- surface-hydroxylated m-ZrO2(001) (7.5 OH_br/nm²), C atom (in C9H24N3Zr; bonded to 2 H, N and C; one of 3 alike) of the adsorbed product of the step O-H* + Zr(NEtMe)4 → O-Zr(NEtMe)3* + HNEtMe, coverage = 0.93/nm2: r2SCAN ΔSCF on r2SCAN+rVV10 geometries (remark: its lab check passed, but had no case like this; the product may have lower forms) E_B(C 1s) (adsorbate-free surface E_vac = 0, calibrated to one experimental line) 290.44 eV
- amorphous indium-zinc oxide (5:1 In:Zn), O atom (bonded to 3 In at 2.07 to 2.22 Å), undefected host, quenched structure no. 4: r2SCAN with semicore states (remark: such values missed their lab check; a learned potential made the glass) C_Q(¹⁷O) 5.52 MHz
- amorphous-phase GeO2, reaction Ge-O + NH3 → Ge-NH2 + H-O of one molecule with one Ge-O bond, scission of a representative 1.77 Å bond, with 4 O around the attacked germanium and 2 Ge subtending 113° at the leaving oxygen: transition-state theory on r2SCAN+rVV10 (remark: not checked against measurements; a learned potential made the glass; other bonds change too; may be several orders of magnitude too high; includes the molecule's move from another atom, where it may react more easily; the attacked bond doesn't fully break; no tunnelling or back reaction) base-10 logarithm of the unimolecular rate constant in s⁻¹ for reaction of the pre-reactive complex at 25 °C -22.0
- amorphous gallium zinc oxide (2:1 Ga:Zn) with one O replaced by N, at the oxygen site bound to gallium at 1.83 and 1.84 Å and to zinc at 2.02 Å before defect formation: HSE06 (remark: a learned potential made the glass; not checked against measurements, and a related check on crystals missed; one site in one model) (+/-) defect level above the top of the valence band 1.81 eV
- Pca2₁ HfO2 with 6.25% Mg on cation sites, compensated by vacancies on 3.12% of O sites, film orientation (001), -2% biaxial strain, single quasi-random Hf30Mg2O62 supercell, lowest unconstrained path located for switching 32 formula units: HSE06 on r2SCAN+rVV10 geometries (remark: not checked against measurements) polarization reversal barrier 33.2 meV per formula unit
- interfacial Si dangling bond (O₂Si back-bonds) at the Si(001)/SiO2 interface, structural model 2, 0.9 Å into the amorphous SiO2 from interface 1, total charge 0, reaction: Si-F + H2O → Si-OH + HF: HISS + transition-state theory with a kT/h prefactor (remark: one path at one site in one model; the products have a lower arrangement; not checked against measurements) log10 of the ZPE-corrected reverse rate constant in s⁻¹ at 125 °C -0.4, log10 of the ZPE-corrected reverse rate constant in s⁻¹ at 400 °C 5.3
- elementary step Rh(CO)2* + * → Rh(CO)* + CO* on Rh(111): harmonic transition-state theory on r2SCAN+rVV10//rev-vdW-DF2 (remark: the same calculation in rev-vdW-DF2 missed its lab check on barriers; a ligand is bound by another atom than usual; the slab's lower magnetic state isn't used) log10 k_fwd (s⁻¹) at 200 °C 9.4, log10 k_fwd (s⁻¹) at 300 °C 10.1, log10 k_fwd (s⁻¹) at 400 °C 10.5
- dissociation of adsorbed HCOOH into HCOO* and H* on Ru(0001) carrying 0.6 p-cymene per nm², 1.59 nm² cell, cymene: p-cymene: harmonic transition-state theory on RPBE//rev-vdW-DF2 (remark: any barrier to entering the layer is left out) log10 of the reactive uptake coefficient at 300 °C, excluding site blocking by the layer -4.5
- amorphous indium-zinc oxide (1:2 In:Zn), Zn atom (bonded to 4 O; 3.96 Å from the defect) at interstitial H (charge +1; as a hydroxyl; nearest metals In at 2.5 Å, In at 2.5 Å, In at 2.6 Å, In at 2.7 Å and In at 3.5 Å): r2SCAN (remark: such values missed their lab check; a learned potential made the glass; includes a lasting rearrangement of the glass; the sign means little, as η is near 1) C_Q(⁶⁷Zn) -20.4 MHz, EFG tensor asymmetry 0.90
- the gas-phase protolysis W(NH2)2Br3 + NH3 → W(NH2)3Br2 + HBr: transition-state theory with Eckart tunneling on ωB97M-V//ωB97X-D3(BJ) (remark: this method missed its lab check on rates; strong spin-orbit coupling is left out) log10 k at 100 °C (high-pressure limit, k in cm³ molecule⁻¹ s⁻¹) -15.0, log10 k at 200 °C (high-pressure limit, k in cm³ molecule⁻¹ s⁻¹) -14.7, log10 k at 300 °C (high-pressure limit, k in cm³ molecule⁻¹ s⁻¹) -14.4, log10 k at 400 °C (high-pressure limit, k in cm³ molecule⁻¹ s⁻¹) -14.3
- amorphous indium-zinc oxide (1:1 In:Zn), mean spectrum of 8 random O atoms, quenched structure 5, no defects, broadening of 1 eV, energy axis shifted so the ZnO peak matches experiment: r2SCAN with a full core hole (remark: not checked against measurements; a learned potential made the glass) oxygen K-edge photoabsorption cross section at peak 1 of 2 0.96 Mb, O K-edge absorption cross section at the 2nd of 2 peaks 0.73 Mb
- gaseous ZrCpBr, name: bromo(cyclopentadienyl)zirconium: binary-encounter-Bethe (BEB) theory on G0W0 levels//ωB97X-D3(BJ) (remark: not checked against measurements) Maxwellian electron-impact ionization rate coefficient at T_e = 2 eV 2e-15 m³/s, Maxwellian electron-impact ionization rate coefficient at T_e = 3 eV 1e-14 m³/s, Maxwellian electron-impact ionization rate coefficient at T_e = 5 eV 4.8e-14 m³/s, Maxwellian electron-impact ionization rate coefficient at T_e = 10 eV 1.9e-13 m³/s
- wurtzite beryllium oxide (P63mc, no. 186), vacancy on the O sublattice, in the q = +2 charge state: r2SCAN + T-matrix (remark: not checked against measurements; the defect's scattering is probably a little low; a charged defect's resonance can depend on the cell's size; a lower structure may have been missed; this charge state may not be the stable one) frequency of the lowest phonon-scattering resonance, sharp or broad, determined from scattering phase shifts 7.6 THz
- SiGe (F-43m) at a substitutional Be doping level of 3.7×10²⁰ cm⁻³ (Ge-site dopant fraction x = 1.56%), atomically ordered alloy, neutral dopants on a regular lattice, r2SCAN cell of the dopant-free crystal, SOC off: r2SCAN (remark: the same calculation in HSE06 missed its lab check) calculated ΔE_g on doping (host-like band edges) -0.065 eV
- GaMe3 adsorbed on α-quartz SiO2(0001) with 9.7 F per nm², non-dissociative adsorption, θ = 0.70 nm⁻²: r2SCAN+rVV10 deformation energy of the surface 0.01 eV, deformation energy of the adsorbate 0.01 eV, interaction term of the adsorption energy, with adsorbate and surface in their deformed geometries -0.39 eV, nonlocal dispersion contribution to the adsorption energy -0.23 eV
- Si3H8* → SiH3SiH2* + SiH3* on silicon-terminated tetragonal MoSi2(112) with 1.8 preadsorbed C6H6/nm², periodic surface cell of 1.65 square nanometres: harmonic transition-state theory on optB88-vdW//rev-vdW-DF2 (remark: the same calculation in rev-vdW-DF2 missed its lab check on clean surfaces' barriers; an adsorbed state may be short-lived; only an estimate, as no saddle converged) log10 of the backward rate constant in site⁻¹ s⁻¹ at 300 °C and unit coverages -2.6
- parallel bilayer of CdI2-type ZnBr2 on SnSe2 midway between AbC AbC and AbC BcA stacking, registry given bottom first, anions in caps, strained to a shared lattice constant a: HSE06-D3(BJ) on r2SCAN+rVV10 geometries (remark: not checked against measurements; sensitive to the layer spacing, which this method didn't relax) E − E(AbC AbC) 20.46 meV per unit cell
- unsupported (101) thin film of I41/amd anatase TiO2 with a thickness of 4 metal-atom layers, 2×1, N-substituted faces, 1 × (2 N in place of 3 O) on each side per 39 Å² cell: r2SCAN+rVV10 (remark: not checked against measurements; the k-mesh can miss a band edge) ionization energy averaged over both surfaces 6.34 eV, electron affinity referenced to the mean vacuum level of the two surfaces 3.97 eV, calculated band-gap energy (counting any surface states) 2.38 eV
- oxidation of the Si–Ge bond in SiGe (modeled as a SiH(OH)2-GeH3 cluster) by H2O2 together with F⁻ in aqueous solution, microsolvated by 3 additional waters, 1 M etchant with its components preassociated, oxidation via a stepwise route: ωB97M-V/C-PCM//B3LYP-D4 (remark: this method missed its lab check) relative Gibbs energy of the pre-reactive complex (25 °C, separated reactants as zero) 2.1 kJ mol⁻¹, ΔG_TS1 relative to the sum of the isolated reactants (Si–F bond making, T = 25 °C) 29.8 kJ mol⁻¹, Gibbs free energy at 25 °C of adduct intermediate Int1 referenced to the infinitely separated reactants 17.6 kJ mol⁻¹, ΔG(IM2) relative to isolated reactants (bond cleaved, new group on central atom, T = 25 °C) -14.7 kJ mol⁻¹, Gibbs energy of the third transition state relative to the separated reactants (Ge-O forms, O-O breaks and 2 H transfers, 25 °C) 39.6 kJ/mol, ΔG_PC relative to isolated reactants (T = 25 °C) -464.4 kJ mol⁻¹
- amine-functionalized monoclinic HfO2(001) (3.8 bridging NH2 per nm², 3.8 bridging OH per nm²), band of the Hf-N stretch of NH bonded to three Hf (mixed with the bend of NH bonded to three Hf; the higher in wavenumber of 2 such; one mode per cell) at the reacting site after the step N-H* + HfCl4 → N-HfCl3* + HCl, slab model with a cell area of 1.1 nm²: PBEsol (remark: the product may have lower forms) average length of the bonds undergoing the stretching vibration 2.074 Å
- pristine GaN (10-10) facet, N atom (bonded to 2 C and Ti; one of 2 alike) of intact adsorbed Ti(NMe2)4, coverage = 1.01/nm2: r2SCAN ΔSCF on r2SCAN+rVV10 geometries (remark: not checked against measurements; partly dissociated, with a bond stretched by over 18%) N 1s binding energy minus that of N bonded to 2 C and Ti in gas-phase Ti(NMe2)4 0.38 eV, initial-state part of the N 1s shift (relative to N bonded to 2 C and Ti in gaseous Ti(NMe2)4) 1.66 eV, final-state (screening) part of the N 1s shift (relative to N bonded to 2 C and Ti in gaseous Ti(NMe2)4) -1.28 eV
- Mo_3 cluster on the clean InP(110) surface, lowest energy found, reactions with the surface allowed: r2SCAN+rVV10 (remark: this method missed its lab check; an atom lies within the surface; the lowest form lies wholly beneath the top layer; it reacts with the surface, and a lower structure may well be missing) energy released per atom when isolated adatoms aggregate into the cluster (positive if exothermic) 0.88 eV, formation energy per metal atom (reference: bulk metal) 1.41 eV
- third transition state in the aqueous cleavage of the Si-Si bond of SiF3-Si(GeH3)3 (a cluster model of SiGe) by OH⁻, 3 further explicit waters, etchant at 1 mol/L, associative path; at this point: Si-Si breaks: ωB97M-V/SMD//B3LYP-D4 Wiberg index of the scissile Si–Si bond to the leaving group 0.14, net atomic charge of the silicon centre from intrinsic atomic orbitals 1.97 e, q_IAO(leaving Si) -0.33 e
- a 6-atom Co cluster on TiN(111), with a full layer of O in the places of the next N, and H on one O in three: r2SCAN+rVV10 (remark: an idealized termination; this method missed its lab check; reactions weren't searched for, so a lower one may exist) energy of a surface-bond-breaking form relative to the ground-state intact form -2.24 eV
- α-alumina, C-on-Al substitution complexed with a Si-on-Al substitution, charge -1, C1 symmetry, local vibrational mode: the 5th highest of 5, mostly of atoms other than the defect's C and Si: r2SCAN (remark: its lab check passed, but had no case like this; may lie within the host's longitudinal optical band) harmonic frequency ω 911 cm^-1, vibrational frequency in the harmonic approximation with the defect's C labelled as ¹³C rather than ¹²C 910 cm^-1, harmonic wavenumber for ²⁸Si → ³⁰Si isotopic substitution at the Si atom of the defect 910 cm^-1
- A-lanthanum oxide, Mn-on-La substitution, charge -1, spin 5/2, about C3v symmetry, nucleus: La with 7 O at 2.39 to 2.73 Å, 5.83 Å from the atom with the most spin, mean of 3 alike: r2SCAN on HSE06 geometries atomic spin population (Voronoi partitioning) 0.001 electrons
- aqueous species TeO2(C2H3O2)(OH)3²⁻, octahedral, singlet, ligand bound by 1 carboxyl O; ligand, in any protonation state: acetate: ωB97M-V/SMD//B3LYP-D4 with no outer waters Te partial atomic charge (IAO) 2.73 e, net IAO charge of the acetate ligand -0.68 e, mean q_IAO per oxo ligand -1.19 e, mean IAO partial charge on the OH ligands -0.55 e, q_IAO(most positive H) 0.396 e
- wurtzite InN (P63mc), interstitial Li, with the pure elements as reservoirs: HSE06 (remark: an unsure finite-size correction; a lower state may be missing; not checked against measurements) defect formation energy with E_F halfway between the VBM and CBM -1.28 eV, defect charge state q (E_F at midgap) 1 e, formation energy (charge +1, Fermi level at VBM) -1.61 eV
- a-InGaZnO (In:Ga:Zn = 1:3:2), O atom (bonded to 1 In and 2 Ga; 3.33 Å from the defect) at an O vacancy with one H 2.6 Å away (charge -1; as H on metal; the missing O was bonded to 1 Ga and 3 Zn; the metals nearest to the vacant site are Ga at 1.5 Å, Zn at 1.7 Å, Zn at 1.8 Å, Zn at 3.0 Å and Ga at 3.3 Å): r2SCAN (remark: such values missed their lab check; a learned potential made the glass; metals trap two of the electrons, and in HSE06 such forms are almost never as stable as charge +1) C_Q(¹⁷O) 4.39 MHz, EFG tensor asymmetry 0.44
- amorphous indium-gallium oxide (1:5 In:Ga), In atom (bonded to 6 O; 3.59 Å from the defect) at an O vacancy (charge +2; the missing O was bonded to 3 Ga; nearest metals Ga at 1.9 Å, Ga at 2.2 Å, Ga at 2.8 Å, Ga at 3.0 Å and Ga at 3.3 Å): r2SCAN (remark: not checked against measurements; a learned potential made the glass; includes a lasting rearrangement of the glass; without the cell's charged background, about 0.2 eV higher per unit of positive charge; with the core hole its sign may differ) ΔE_B(In 1s, initial state) with respect to the pristine-film In average -0.47 eV, initial-state indium 1s core-electron binding energy minus that of the same atom without the defect -0.27 eV
- gaseous LaI3, name: lanthanum triiodide: binary-encounter-Bethe (BEB) theory on G0W0 levels//ωB97X-D3(BJ) (remark: not checked against measurements) maximum total EI cross section 22.6 Å², electron energy at the peak of the ionisation cross section 52 eV
- InAlP2 (P-4m2), interstitial Ar, in the growth that favours it most, with chemical potentials relative to the elements of 0 eV for Ar: r2SCAN with HSE06 band edges (remark: a lower state may be missing; an unsure finite-size correction; not checked against measurements) formation energy (charge +4, Fermi level at VBM) 4.56 eV